C₁₆H₁₂FIO₂S (P-1, No. 2) / r2SCAN+rVV10 / number of 2p electrons per carbon atom in filled states: 2.7 / C 2p-band center vs. VBM (occupied states): -4.89 eV / number of 1s electrons per hydrogen atom in filled states: 0.6 / H 1s-band center vs. VBM (occupied states): -5.47 eV / number of 2p electrons per oxygen atom in filled states: 4.4 / O 2p-band center vs. VBM (occupied states): -4.09 eV
Bi₄V₂O₁₁ (P1, No. 1) / r2SCAN / number of 6s electrons per bismuth atom in filled states: 1.7 / Bi 6s-band center vs. VBM (occupied states): -7.86 eV / number of 6p electrons per bismuth atom in filled states: 1.3 / Bi 6p-band center vs. VBM (occupied states): -3.34 eV / number of 3d electrons per vanadium atom in filled states: 3.0 / V 3d-band center vs. VBM (occupied states): -3.36 eV
Pt₃AlO₈ (R-3m, No. 166) / r2SCAN+rVV10 / number of 5d electrons per platinum atom in filled states: 7.5 / occupied Pt 5d band center relative to the Fermi level: -3.74 eV / number of 3p electrons per aluminum atom in filled states: 0.6 / occupied Al 3p band center relative to the Fermi level: -4.57 eV / number of 2p electrons per oxygen atom in filled states: 4.8 / occupied O 2p band center relative to the Fermi level: -3.64 eV
RhPtGaAl (P4mm, No. 99) / r2SCAN / number of 4d electrons per rhodium atom in filled states: 8.5 / occupied Rh 4d band center relative to the Fermi level: -3.26 eV / number of 5d electrons per platinum atom in filled states: 9.0 / occupied Pt 5d band center relative to the Fermi level: -4.37 eV / number of 4s electrons per gallium atom in filled states: 1.0 / occupied Ga 4s band center relative to the Fermi level: -8.48 eV
C₁₀H₁₇N₇O₂ (P-1, No. 2) / r2SCAN+rVV10 / number of 2p electrons per nitrogen atom in filled states: 3.0 / N 2p-band center vs. VBM (occupied states): -4.99 eV
HgGa₂O₄ (Fd-3m, No. 227) / r2SCAN / number of 5d electrons per mercury atom in filled states: 9.9 / Hg 5d-band center vs. VBM (occupied states): -4.54 eV / number of 4s electrons per gallium atom in filled states: 0.5 / Ga 4s-band center vs. VBM (occupied states): -5.62 eV / number of 4p electrons per gallium atom in filled states: 0.7 / Ga 4p-band center vs. VBM (occupied states): -3.52 eV
SrPb₃ (Pm-3m, No. 221) / r2SCAN / number of 6s electrons per lead atom in filled states: 1.8 / occupied Pb 6s band center relative to the Fermi level: -8.55 eV / number of 6p electrons per lead atom in filled states: 2.6 / occupied Pb 6p band center relative to the Fermi level: -2.22 eV
Ni₂ZnP₂ (C2/m, No. 12) / r2SCAN / number of 3d electrons per nickel atom in filled states: 8.9 / occupied Ni 3d band center relative to the Fermi level: -2.81 eV / number of 3d electrons per zinc atom in filled states: 10 / occupied Zn 3d band center relative to the Fermi level: -7.87 eV / number of 3p electrons per phosphorus atom in filled states: 3.8 / occupied P 3p band center relative to the Fermi level: -5.46 eV
LaMg₂Ni₂ (I4/mmm, No. 139) / r2SCAN / number of 5d electrons per lanthanum atom in filled states: 2.5 / occupied La 5d band center relative to the Fermi level: -2.22 eV / number of 4f electrons per lanthanum atom in filled states: 0.2 / occupied La 4f band center relative to the Fermi level: -1.54 eV / number of 3d electrons per nickel atom in filled states: 9.0 / occupied Ni 3d band center relative to the Fermi level: -1.69 eV
K₄AuOCl (Cmcm, No. 63) / r2SCAN+rVV10 / number of 3p electrons per potassium atom in filled states: 6.0 / K 3p-band center vs. VBM (occupied states): -14.09 eV / number of 5d electrons per gold atom in filled states: 9.9 / Au 5d-band center vs. VBM (occupied states): -3.50 eV / number of 2p electrons per oxygen atom in filled states: 5.4 / O 2p-band center vs. VBM (occupied states): -0.54 eV
Pd6AlSn (P4/mmm) / r2SCAN / number of 5p electrons per tin atom in filled states: 2.4 / occupied Sn 5p band center relative to the Fermi level: -4.21 eV
Sc₂Te₃ (scandium sesquitelluride) (C2/m, No. 12) / r2SCAN+rVV10 / number of 3d electrons per scandium atom in filled states: 1.7 / Sc 3d-band center vs. VBM (occupied states): -2.57 eV / number of 5s electrons per tellurium atom in filled states: 1.8 / Te 5s-band center vs. VBM (occupied states): -11.04 eV / number of 5p electrons per tellurium atom in filled states: 4.6 / Te 5p-band center vs. VBM (occupied states): -2.62 eV
C₁₇H₁₄O (P-1, No. 2) / r2SCAN+rVV10 / number of 2p electrons per carbon atom in filled states: 2.8 / C 2p-band center vs. VBM (occupied states): -4.78 eV / number of 1s electrons per hydrogen atom in filled states: 0.7 / H 1s-band center vs. VBM (occupied states): -5.53 eV / number of 2p electrons per oxygen atom in filled states: 4.6 / O 2p-band center vs. VBM (occupied states): -3.75 eV
AgPtSbO₆ (P-31c, No. 163) / r2SCAN / number of 5p electrons per antimony atom in filled states: 1.0 / occupied Sb 5p band center relative to the Fermi level: -5.36 eV / number of 2p electrons per oxygen atom in filled states: 4.9 / occupied O 2p band center relative to the Fermi level: -3.51 eV
Tl₂AsHS₄ (P1, No. 1) / r2SCAN+rVV10 / number of 1s electrons per hydrogen atom in filled states: 0.5 / H 1s-band center vs. VBM (occupied states): -5.85 eV / number of 3p electrons per sulfur atom in filled states: 4.5 / S 3p-band center vs. VBM (occupied states): -2.45 eV
RbKAgF₆ (Cm, No. 8) / r2SCAN / number of 2p electrons per fluorine atom in filled states: 5.6 / F 2p-band center vs. VBM (occupied states): -2.35 eV
HfTaNb₄ (C2/m, No. 12) / r2SCAN / number of 5d electrons per hafnium atom in filled states: 3.0 / occupied Hf 5d band center relative to the Fermi level: -1.59 eV / number of 5d electrons per tantalum atom in filled states: 3.9 / occupied Ta 5d band center relative to the Fermi level: -1.65 eV / number of 4d electrons per niobium atom in filled states: 4.3 / occupied Nb 4d band center relative to the Fermi level: -1.63 eV
Sc₁₁Mg₉Ag₄ (Cmmm, No. 65) / r2SCAN / number of 3d electrons per scandium atom in filled states: 2.0 / occupied Sc 3d band center relative to the Fermi level: -1.08 eV / number of 4d electrons per silver atom in filled states: 9.7 / occupied Ag 4d band center relative to the Fermi level: -5.58 eV
LiCrN₂ (Pna2₁, No. 33) / r2SCAN / number of 3d electrons per chromium atom in filled states: 4.2 / occupied Cr 3d band center relative to the Fermi level: -4.01 eV / number of 2p electrons per nitrogen atom in filled states: 4.1 / occupied N 2p band center relative to the Fermi level: -3.79 eV
C₆H₁₈I₄N₂Pb (P2₁/c, No. 14) / r2SCAN+rVV10 / number of 2p electrons per nitrogen atom in filled states: 3.8 / N 2p-band center vs. VBM (occupied states): -8.62 eV / number of 1s electrons per hydrogen atom in filled states: 0.6 / H 1s-band center vs. VBM (occupied states): -6.08 eV / number of 6s electrons per lead atom in filled states: 2.0 / Pb 6s-band center vs. VBM (occupied states): -6.91 eV
NbMo₃Mn₈ (P3m1, No. 156) / r2SCAN / number of 4d electrons per niobium atom in filled states: 4.4 / occupied Nb 4d band center relative to the Fermi level: -2.21 eV / number of 4d electrons per molybdenum atom in filled states: 5.4 / occupied Mo 4d band center relative to the Fermi level: -2.15 eV / number of 3d electrons per manganese atom in filled states: 5.7 / occupied Mn 3d band center relative to the Fermi level: -2.95 eV
Mn2TeO6 (Pbcm) / r2SCAN+U / number of 3d electrons per manganese atom in filled states: 4.9 / Mn 3d-band center vs. VBM (occupied states): -4.13 eV / number of 5s electrons per tellurium atom in filled states: 0.7 / Te 5s-band center vs. VBM (occupied states): -11.08 eV / number of 5p electrons per tellurium atom in filled states: 1.2 / Te 5p-band center vs. VBM (occupied states): -6.96 eV
Ba₂LuSbO₆ (Fm-3m, No. 225) / r2SCAN / number of 5s electrons per antimony atom in filled states: 0.7 / Sb 5s-band center vs. VBM (occupied states): -7.39 eV / number of 5p electrons per antimony atom in filled states: 1.1 / Sb 5p-band center vs. VBM (occupied states): -4.16 eV / number of 2p electrons per oxygen atom in filled states: 5.2 / O 2p-band center vs. VBM (occupied states): -1.72 eV
K₃LaF₇ (Cm, No. 8) / r2SCAN / number of 3p electrons per potassium atom in filled states: 6.0 / occupied K 3p band center relative to the Fermi level: -9.71 eV / number of 5d electrons per lanthanum atom in filled states: 0.9 / occupied La 5d band center relative to the Fermi level: -1.94 eV / number of 4f electrons per lanthanum atom in filled states: 0.2 / occupied La 4f band center relative to the Fermi level: -1.27 eV